Simulation summary

When orthorhombic Y₂RuFeZn (space group #44) is calculated with r²SCAN+rVV10, the volume is 20 Å³/atom.

When hexagonal Ti₆GaAs₂ (space group #189) is calculated with DFT (LDA), the density of states within about 0.2 eV of the Fermi level is 0.408 states/eV per atom.

We ran DFT-r2SCAN on monoclinic Al₂Se₃ (space group #9) ((001)-plane biaxial strain: -2%) and found that its static dielectric constant is 8.

When tetragonal AgPtNiZn (space group #119) is calculated with PET-OMat-S (machine-learned potential), the formation energy is -0.1 eV/atom.

We ran PBEsol+D3(BJ) on hexagonal LuCuSi (space group #194) and found that its density of states within about 0.2 eV of the Fermi level is 0.397 states/eV per atom.

When tetragonal BaZrN₂ (space group #129) is calculated with DFT-r2SCAN (remark: doubtful: two programs disagree under PBEsol), the volume is 18 Å³/atom.

We ran rVV10 on trigonal AlSnTe₃ (space group #162) and found that its formation energy is -0.2 eV/atom.

When monoclinic WAs₂ (space group #12) is calculated with PET-OMat-S (machine-learned potential), the volume is 17 Å³/atom.